First-principles data

| formula | symmetry | case | theory | remark | result |
|---|---|---|---|---|---|
| ordered CsSe<sub>0.5</sub>S<sub>0.5</sub> | #14 | - | r2SCAN+rVV10 | - | atomic volume 39.4 Å³/atom |
| La<sub>5</sub>RhGa<sub>2</sub> | #55 | - | revTPSS | - | calculated density 6.83 g/cc; DOS at the Fermi level 0.88 per eV per atom |
| K<sub>2</sub>(N<sub>3</sub>)Br(10-14) surface | #166 | - | r2SCAN meta-GGA | on (10−14), next to N | DFT-r2SCAN energy of side-by-side H<sub>2</sub> dissociation products 0.03 eV |
| Cu2BeSnTe4 | I-4 | - | HSE06 hybrid DFT | - | calculated E<sub>g</sub> (direct) 0.98 eV; calculated fundamental gap including spin–orbit effects 0.52 eV |
| Cd2ZnSe3 | Imm2 | - | G₀W₀@r2SCAN (with r2SCAN's spin-orbit coupling added) | - | calculated smallest direct gap from G0W0 with spin-orbit coupling 1.81 eV; calculated offset of the smallest direct gap above the band gap in G0W0 with SOC 0.00 eV |
| Li<sub>2</sub>MgZnN<sub>2</sub> | #160 | - | HSE06 hybrid DFT | - | calculated electronic band gap 2.64 eV |
| CdPbSbP | #9 | - | HSE06 hybrid DFT | - | calculated electronic band gap 0.00 eV |
| Hg<sub>6</sub>Cd<sub>30</sub>O<sub>32</sub>(PO<sub>4</sub>) | #8 | spin-restricted | r2SCAN meta-GGA | - | atomic volume 13.8 Å³/atom |
| Fe<sub>6</sub>CoGe | #166 | - | r2SCAN meta-GGA | - | net magnetization 2.15 μ_B/atom |
| Bi<sub>2</sub>Se<sub>2</sub>S | #166 | - | r2SCAN meta-GGA | - | electron effective mass for density of states calculations 0.17 m_0; m*<sub>DOS</sub>,h 0.20 m_0; r²SCAN mean hole effective mass m<sub>h</sub>* 0.22 m_0; smallest vertical gap to the next band up among states near the conduction band edge 1.04 eV; electron effective mass in the lightest direction 0.14 m_0; electron effective mass in the heaviest direction 0.31 m_0 |
| CaSc2O4 | Pnma | - | r2SCAN+rVV10 | - | enthalpy of formation -3.77 eV atom⁻¹ |
| Mg2GeO4 | Pnma | Ga on Ge's site | the study of a defect (r2SCAN, against HSE06's band edges, with one trapped carrier's self-interaction removed) | - | defect formation energy at mid-gap under the most favorable growth conditions 1.12 eV |
| SrNi<sub>4</sub>O<sub>8</sub> | #166 | - | r2SCANh | - | calculated electronic band gap 1.19 eV |
| In<sub>24</sub>GaAl<sub>7</sub>P<sub>32</sub> | #215 | - | r2SCANh | - | calculated electronic band gap 2.16 eV |
| Ni<sub>3</sub>O<sub>4</sub> | #65 | - | r2SCAN+U | - | atomic volume 9.9 Å³/atom |
| HfNb<sub>2</sub>Mo(114) surface | #71 | - | r2SCAN meta-GGA | - | workfunction 3.88 eV |
| Th<sub>2</sub>Zn<sub>2</sub>In | #65 | - | r2SCAN meta-GGA | - | elastic shear modulus 35 GPa; elastic modulus (E) 92 GPa |
| Ag<sub>2</sub>BeSiS<sub>4</sub> | #121 | - | r2SCAN meta-GGA | - | net magnetization 0.00 μ_B/atom |
| CaSm<sub>2</sub>FeS<sub>5</sub> | #140 | - | r2SCAN meta-GGA | - | atomic volume 21.6 Å³/atom |
| beta-GeS2 | P21/c | - | an optimally tuned hybrid (PBE-based, with a spin-orbit correction) | - | excess of the minimum direct energy gap over E<sub>g</sub> as predicted by the optimally tuned hybrid 0.00 eV |
| Mg3BeS4 | I-42m | - | r2SCAN meta-GGA | - | calculated electronic band gap 4.00 eV |
| Sc<sub>2</sub>TiO<sub>5</sub> | #36 | - | r2SCAN meta-GGA | - | flatness of the equilibrium crystal shape 1.2; percentage area of the main crystallographic form in the equilibrium habit 46 %; average surface energy γ<sub>avg</sub> of the Wulff particle 1.005 J/m^2; equilibrium morphology sphericity 0.86 |
| Ba<sub>4</sub>Sn<sub>11</sub>OsO<sub>16</sub> | #1 | - | HSEsol | - | atomic volume 18.5 Å³/atom |
| Zr3Se3S | Cm | - | r2SCAN+rVV10 | - | calculated density 5.91 g/cc; E<sub>hull</sub> (compound itself excluded from the hull) 94 meV atom⁻¹; atomisation energy per atom 5.76 eV atom⁻¹; DOS at the Fermi level 0.48 per eV per atom |
| Y<sub>3</sub>Pd<sub>2</sub>(11-20) surface | #148 | - | r2SCAN meta-GGA | - | workfunction 2.93 eV |
| MnFe<sub>3</sub>Si<sub>4</sub> | #146 | interstitial carbon (C<sub>i</sub>) | r2SCAN meta-GGA | - | binding energy (BE) of one additional C atom -2.87 eV; relaxation volume of one C interstitial 5.6 Å3; net cell magnetic moment change ΔM for one added C atom -4.66 μB |
| Ag<sub>8</sub>In<sub>8</sub>PTe<sub>7</sub>Se<sub>8</sub> | #5 | - | HSEsol | - | calculated density 5.93 g/cc; E<sub>hull</sub> (compound itself excluded from the hull) 50 meV atom⁻¹ |
| ordered Cd<sub>0.75</sub>Zn<sub>0.25</sub>S | #215 | - | HSE06 hybrid DFT | - | calculated E<sub>g</sub> (direct) 2.33 eV; calculated fundamental gap including spin–orbit effects 2.31 eV |
| AgIn3Sb2Te2 | P-4m2 | interstitial Cu | a hydrogen-like model (on r2SCAN+rVV10's band mass) | a hydrogen-like estimate | donor depth below E<sub>c</sub> 0.00 eV; deepest defect energy level (above the VBM or below the CBM, whichever is closer) 0.00 eV |
| ordered InAs<sub>0.25</sub>P<sub>0.75</sub> | #38 | - | HSE06 hybrid DFT | - | calculated electronic band gap 1.05 eV |
| Cd<sub>8</sub>Si<sub>8</sub>Sb<sub>15</sub>Te | #5 | - | HSEsol | the magnetic order is undecided | largest atomic magnetic moment 0.13 μB; magnetization 0.01 T |
| CaZr(BO3)2 | R-3 | - | r2SCAN meta-GGA | - | bulk modulus 123 GPa |